SiCl(CH3)2(ads) on Ir(111) / RPBE//rev-vdW-DF2 (remark: the same calculation in rev-vdW-DF2 missed its lab check) / formation energy referenced to gas-phase CH4, SiH4, HCl and H2 -0.85 eV
dmap adsorbed on Ni/Si-terminated NiSi(111), dmap: 1-dimethylamino-2-propoxide / r2SCAN+rVV10//rev-vdW-DF2 (remark: the same calculation in rev-vdW-DF2 missed its lab check) / formation energy referenced to gas-phase CH4, H2O, NH3 and H2 2.70 eV
interstitial O2 molecule in a-GaZnO with Ga:Zn = 5:1, at a site beside a void where it rests at charge 0 as a triplet O2 molecule, with O bonded to no metal, and O bonded to no metal, Fermi level at the conduction band minimum, against O2 gas / HISS (remark: a learned potential made the glass; not checked against measurements, and a related check on crystals missed; without dispersion; one site in one model) / formation energy at charge 0 0.96 eV / formation energy at charge -1 -0.49 eV / formation energy at charge -2 -1.45 eV
F_O in amorphous Ga-Zn oxide (Ga:Zn = 2:1), at an O site originally bonded to Ga at 1.82 Å, Ga at 1.84 Å, Zn at 1.95 Å, Fermi level at the conduction band minimum, against ½F2 and ½O2 / HISS (remark: a learned potential made the glass; not checked against measurements; one site in one model; includes a lasting rearrangement of the glass) / formation energy at charge +1 0.06 eV / formation energy at charge -1 0.39 eV
N on O's site in amorphous InGaZnO4 of low density (5.24 g/cm³), at an O site originally bonded to Zn at 2.02 Å, Zn at 2.04 Å, In at 2.22 Å, In at 2.23 Å, Fermi level at the conduction band minimum, against ½N2 and ½O2 / HSE06 (relaxed in HSE06) (remark: a learned potential made the glass; not checked against measurements, and a related check on crystals missed; one site in one model) / formation energy at charge 0 4.82 eV / formation energy at charge -1 3.51 eV
OH adsorbed on Al-terminated RuAl(100) / optB88-vdW//rev-vdW-DF2 (remark: the same calculation in rev-vdW-DF2 missed its lab check) / ΔE_form (ref. H2O(g) and H2(g)) -1.47 eV
substitutional hydrogen on an oxygen site, H_O, in amorphous indium gallium zinc oxide (In:Ga:Zn = 3:1:2), mean over sites, Fermi level at the conduction band minimum, against ½O2 and ½H2 / HSE06 (relaxed in HSE06) (remark: a learned potential made the glass; not checked against measurements) / formation energy at charge +1 2.78 eV
nitrogen substituting for oxygen in amorphous indium gallium zinc oxide (In:Ga:Zn = 2:1:2), mean over sites, Fermi level at the conduction band minimum, against ½N2 and ½O2 / HISS (remark: a learned potential made the glass; not checked against measurements, and a related check on crystals missed; a single hole may be bound too weakly) / formation energy at charge 0 4.84 eV
adsorbed SiClI2 on Co/Si-terminated CoSi(100) / RPBE//rev-vdW-DF2 (remark: the same calculation in rev-vdW-DF2 missed its lab check) / formation energy referenced to gas-phase HCl, SiH4, HI and H2 -3.18 eV
oxygen interstitial (O_i) in a-In-Ga-Zn-O with In:Ga:Zn = 3:1:1, at a site where it rests at charge 0 as a peroxide ion, with O bonded to Zn at 2.00 Å, In at 2.19 Å, In at 2.21 Å, and O bonded to In at 2.33 Å, In at 2.42 Å, Zn at 2.50 Å, In at 2.55 Å, Fermi level at the conduction band minimum, against ½O2 / HISS (remark: a learned potential made the glass; not checked against measurements, and a related check on crystals missed; a single hole may be bound too weakly; one site in one model) / formation energy at charge -1 -0.24 eV
N_O in amorphous In-Zn oxide (In:Zn = 1:3), at an O site originally bonded to Zn at 1.95 Å, Zn at 2.00 Å, Zn at 2.03 Å, In at 2.05 Å, Fermi level at the conduction band minimum, against ½N2 and ½O2 / HISS (remark: a learned potential made the glass; not checked against measurements, and a related check on crystals missed; one site in one model) / formation energy at charge +1 5.97 eV / formation energy at charge -1 3.60 eV
CH2C(CH2)O adsorbed on Cu(111) / r2SCAN+rVV10//rev-vdW-DF2 (remark: the same calculation in rev-vdW-DF2 missed its lab check) / formation energy relative to CH4(g), H2O(g) and H2(g) 3.62 eV